Crystal	Space group	Method	Result
Bi2AuPdBa2	P-6m2	r2SCAN+rVV10	unscreened plasma energy of free electrons 2.90 eV; least unscreened plasma energy over polarisations 0.29 eV; lowest plasmon 10.25 eV; sunlight absorbed by an opaque piece 57 %; daylight through a 10 nm film 37 %; width of hyperbolic range 0.24 eV
GaIn2Ni7As2	C2/m	DFT (r2SCAN)	electrons per atom (filled shells, As 4p) 3.6; band centre from the Fermi level (filled shells, As 4p) -4.07 eV